Computed values

Formula & Method & Remark & Result \\
\hline
PdS$_2$ (001) [Pbca]/Ca$_3$Ti$_2$O$_7$ (100) [Cmc2$_1$] interface & r²SCAN+rVV10 & - & ideal work of separation 0.537 J/m2; shortest interatomic distance across the interface 2.98 Å; interface dipole (ID) 0.466 eV \\
ZrSi$_2$ (010) [Cmcm]/CsPbBr$_3$ (100) [Pm-3m] interface & r²SCAN+rVV10 & this method failed a lab check: work of separation & ideal work of separation 1.48 J/m2 \\
SnSe (100) [Pnma]/LaVO$_4$ (001) [P2$_1$/c] interface & r²SCAN+rVV10 & - & ideal work of separation 0.410 J/m2; shortest interatomic distance across the interface 2.51 Å; interface dipole (ID) -0.0269 eV \\
MoO$_3$ (100) [Pnma]/Ba$_2$ZrS$_4$ (110) [I4/mmm] interface & r²SCAN+rVV10 & - & ideal work of separation 0.469 J/m2; shortest interatomic distance across the interface 2.08 Å; interface dipole (ID) 0.798 eV \\
Li (110) deposited on N-ended Ta$_2$N (11−21) & r²SCAN+rVV10 & - & ideal work of separation 2.04 J/m2; effective work of adhesion min(W$_{sep}$, 2γ_metal) 1.10 J/m2; equilibrium wetting angle θ$_{eq}$ 0 °; interlayer distance at the interface 1.25 Å \\
C2/c LiTa3O8(110) on P-4m2 AlInAs2(100) [zincblende (110)], fit 2 & r²SCAN+rVV10 & - & ideal work of separation 1.08 J/m2; shortest interatomic distance across the interface 1.75 Å; interface dipole (ID) 1.12 eV \\
P3m1 CuScS2(11-20) on Pnnm RuSb2(010) & r²SCAN+rVV10 & - & ideal work of separation 0.826 J/m2; shortest interatomic distance across the interface 2.47 Å; interface dipole (ID) -0.254 eV \\
SrCl$_2$ (111) [Fm-3m]/SiSe$_2$ (010) [Ibam] interface & r²SCAN+rVV10 & - & ideal work of separation 0.196 J/m2; shortest interatomic distance across the interface 3.33 Å; interface dipole (ID) 0.281 eV \\
P63/mmc Zr(0001) on Im-3 IrAs3(110) & r²SCAN+rVV10 & this method failed a lab check: work of separation & ideal work of separation 4.07 J/m2 \\
PdS$_2$ (001) [Pbca]/MoSe$_2$ (0001) [P6$_3$/mmc] interface, fit 2 & r²SCAN+rVV10 & - & ideal work of separation 0.352 J/m2; shortest interatomic distance across the interface 3.31 Å; interface dipole (ID) -0.0135 eV \\
BaSiF$_6$ (11-20) [R-3m]/TeO$_2$ (101) [P4$_1$2$_1$2] interface & r²SCAN+rVV10 & - & ideal work of separation 0.281 J/m2; shortest interatomic distance across the interface 2.59 Å; interface dipole (ID) 0.166 eV \\
Ti$_2$AlN (0001) [P6$_3$/mmc]/WC (10-11) [P-6m2] interface, fit 3 & r²SCAN+rVV10 & - & ideal work of separation 5.13 J/m2; shortest interatomic distance across the interface 2.32 Å; Φ(film) − Φ(substrate) 0.693 eV \\
W$_5$Si$_3$ (110) [I4/mcm]/Ca (111) [Fm-3m] interface, fit 2 & r²SCAN+rVV10 & - & ideal work of separation 2.40 J/m2; shortest interatomic distance across the interface 2.80 Å; Φ(film) − Φ(substrate) 1.55 eV \\
TiRu (110) [Pm-3m]/Si$_2$CN$_4$ (100) [Aea2] interface & r²SCAN+rVV10 & this method failed a lab check: work of separation & ideal work of separation 2.29 J/m2 \\
InBi (001) [P4/nmm]/Cu (111) [Fm-3m] interface, fit 4 & r²SCAN+rVV10 & - & ideal work of separation 1.12 J/m2; shortest interatomic distance across the interface 2.66 Å; Φ(film) − Φ(substrate) -0.493 eV \\
Li$_3$Sb (110) [Fm-3m]/ZnS (110) [F-43m] interface & r²SCAN+rVV10 & - & ideal work of separation 0.661 J/m2; shortest interatomic distance across the interface 2.52 Å; interface dipole (ID) -0.392 eV \\